Computed values

Crystal  Space group  System  Method  Remark  Result
NaBC  P-6m2  -  MN15-L  doubtful: the gap is so narrow that the bands may be inverted  average electron effective mass 0.36 m0
MgTa2C  R3m  -  DFT (PBEsol)  -  wavenumber of the lowest-lying optical phonon at the Brillouin zone centre (negative if imaginary) 130.9 1/cm; phonon-limited basal-plane resistivity at room temperature 47.09 μΩ cm; phonon resistivity ρph parallel to c at room temperature 35.28 μΩ cm; electron-phonon coupling constant λ 0.206; 300 K electron mean free path 8.942 nm
TlScF6  R-3  at 10 GPa  hybrid DFT (HSE06)  without LO-TO splitting  maximum zone-center phonon frequency (no LO-TO splitting) 610 1/cm
SrCa4CdSe6  C2/m  -3.6% (010) biaxial strain, out-of-plane dimension fixed  DFT (PBEsol)  -  strain energy Es 28.71 meV per atom; average in-plane normal stress (+ tensile, − compressive) -5.440 GPa
Ca2Pd3Si  R-3m  ε_biax = +1% in the (11-20) plane  optB88-vdW  -  average DOS within approximately ±0.2 eV of the Fermi level 0.334 states/eV per atom; strain energy Es 2.068 meV per atom; average in-plane normal stress (+ tensile, − compressive) 1.802 GPa
LaSi2Ge3  Imm2  -  DFT (r2SCAN)  -  mass per unit volume 5.636 g/cm^3; average distance from each atom to its closest neighbor 2.617 Å; lattice parameter a 3.896 Å; cell parameter along the b axis 9.943 Å; length of lattice vector c 6.281 Å; avg. distance from Ge to its 3 NNs 2.612 Å
Ni3Cu  P4/mmm  -  SevenNet-l3i5 (machine-learned potential)  -  wavenumber of the lowest-lying optical phonon at the Brillouin zone centre (negative if imaginary) 127.5 1/cm
HfZrIn  P4/nmm  -  r2SCAN+SOC  doubtful: it includes the strain energy of another functional's geometry  formation energy -0.20 eV/atom